DFT results

Formula  Symmetry  Functional  Result
TiPtSi  F-43m  HSEsol  computed lowest direct bandgap 2.71 eV; crystal density 9.16 g/cm³; E_hull (compound itself excluded from the hull) 47 meV/atom
cubic dinitrogen tetroxide  -  HSE06 hybrid DFT  computed lowest direct bandgap 4.41 eV
cubic La4C3  I-43d, #220  HSE06 hybrid DFT  computed lowest direct bandgap 0.87 eV
cubic iron disulfide  -  r2SCAN meta-GGA  computed lowest direct bandgap 0.98 eV
orthorhombic CdSe2  Pnnm, #58  HSE06 hybrid DFT  computed lowest direct bandgap 1.26 eV
rhombohedral ZnYO2F  R3m, #160  r2SCAN meta-GGA  computed lowest direct bandgap 4.33 eV
orthorhombic AlScMgO4  Imma, #74  r2SCAN meta-GGA  computed lowest direct bandgap 4.85 eV
TlPaO3  Pm-3m  HSE06 hybrid DFT  computed lowest direct bandgap 4.19 eV; bandgap calculated with spin–orbit coupling (SOC) 3.88 eV; crystal density 9.65 g/cm³; E_hull (compound itself excluded from the hull) -34 meV/atom